## D022-TiGa₃ in I4/mmm
DFT-r2SCAN results
(1/ρ)(dρ/dT) at 300 K: 0.37 % per K
electrical resistivity at 77 K: 1.6 μΩ cm
8 nm wire resistivity at 300 K along the best of three axes: 28 μΩ cm
current-weighted MFP at 300 K: 13 nm
transport relaxation time τtr (Drude model, 300 K): 18 fs
κel at 300 K from the Wiedemann–Franz relation: 61 W m⁻¹ K⁻¹

## Nb₄GaC₂ in R3̄m
DFT-r2SCAN results
(1/ρ)(dρ/dT) at 300 K: 0.40 % per K
electrical resistivity at 77 K: 3.3 μΩ cm
8 nm wire resistivity at 300 K along the best of three axes: 43 μΩ cm
current-weighted MFP at 300 K: 6.2 nm
transport relaxation time τtr (Drude model, 300 K): 9.6 fs
κel at 300 K from the Wiedemann–Franz relation: 28 W m⁻¹ K⁻¹